Simulation summary

## ferromagnetic Ni(100) surface with one top-plane Ni atom replaced by Sn
rev-vdW-DF2 results
height of Sn above the clean surface's top atoms: 0.55 Å
displacement of Sn from the lattice site: 0.55 Å
distance from Sn to the nearest Ni: 2.57 Å
Bader charge of Sn: 0.42 e
change in the slab's magnetic moment: -2.1 μB
largest displacement of a host atom: 0.04 Å

## Sn substituting for one Ti atom at a depth of 5.1 Å in Si/Ti-terminated TiSi(210), axes b < c < a
rev-vdW-DF2 results
height of Sn above the clean surface's top atoms: -5.15 Å
displacement of Sn from the lattice site: 0.17 Å
distance from Sn to the nearest Si: 2.59 Å
distance from Sn to the nearest Ti: 3.09 Å
Bader charge of Sn: 0.27 e
largest displacement of a host atom: 0.20 Å

## Sn in place of one Al atom 2.9 Å below the Al-terminated NiAl(100) surface
rev-vdW-DF2 results
height of Sn above the clean surface's top atoms: -2.80 Å
displacement of Sn from the lattice site: 0.05 Å
distance from Sn to the nearest Ni: 2.59 Å
distance from Sn to the nearest Al: 2.92 Å
Bader charge of Sn: 0.09 e
largest displacement of a host atom: 0.14 Å